{"formula": "hydroxylated α-Al2O3(0001), with 15.3 bridging OH per nm²", "case": "surface O atom (bonded to 2 Al, and to C of the adsorbate; accepting an H bond from O; level with the adsorbate-free surface's top heavy atom) beside reacted CH2 (turned into CH3 (with H from the slab, on O)), coverage 0.73 per nm²", "xc": "r2SCAN ΔSCF on r2SCAN+rVV10 geometries", "remark": "other products may be lower", "O 1s core ionization energy (relative to the vacuum level of the surface with no adsorbate, calibrated using one experimental peak) [eV]": 535.58, "ΔBE(O 1s) vs. the substrate peak [eV]": 1.34, "O 1s XPS shift due to initial-state effects, measured from the substrate's own peak [eV]": 0.73, "final-state component of the O 1s CLS (referenced to the substrate line) [eV]": 0.61}
{"formula": "m-HfO2(001) on a-SiO2", "case": "mean line of the regular O atoms inside the monoclinic HfO2 in a stack", "xc": "r2SCAN ΔSCF on HSE06 geometries", "remark": "one small model of the interface", "core-level O 1s binding energy (from the valence band maximum of monoclinic HfO2, calibrated to one measured line) [eV]": 528.12}